DFT results

Crystal & Symmetry & Method & Calculated largest E_g near the Fermi energy [eV] & Calculated energy gap between occupied and unoccupied states [eV] \\
\hline
monoclinic Ge₅Si & C2 & TASK & 1.211 & 1.211 \\